Computed values

Formula & Space group & Case & Functional & Bulk modulus B0 [GPa] & observed \\
\hline
trigonal Al3NP2 & P3m1 & - & SevenNet-0 (machine-learned potential) & 105 & - \\
tetragonal AlMo3 & P4/mmm & - & DFT (PBEsol) & 225 & - \\
cubic TiTaNb2 & Fm-3m & - & DFT (PBEsol) & 169 & - \\
trigonal CaCd2Sb2 & P-3m1 & - & DFT (PBEsol) & 45 & - \\
orthorhombic TaPd2 & Immm & - & PET-OMAD-S (machine-learned potential) & 216 & - \\
trigonal YScInN3 & P3m1 & - & DFT (PBEsol) & 185 & - \\
NaCl-type NaBr & - & - & DFT (PBEsol) & 23 & bulk modulus 20 GPa (NaCl type) \\
α-Li2O & - & at 10 GPa & PET-OMAD-S (machine-learned potential) & 116 & Li2O (anti-fluorite, Fm-3m) at ambient pressure: bulk modulus 90 GPa \\
trigonal TaNbC2 & P-3m1 & - & PET-OMAD-S (machine-learned potential) & 287 & - \\
rhombohedral AlH3 & R-3c & at 3 GPa & DFT (PBEsol) & 53 & AlH3 (R-3c) at ambient pressure: bulk modulus 47.9 GPa (298 K, DAC XRD compression) \\
rock salt RbF & Fm-3m & - & DFT (PBEsol) & 29 & bulk modulus 26.68 GPa (298 K, isothermal) \\
trigonal BAlP2 & P3m1 & - & DFT (PBEsol) & 108 & - \\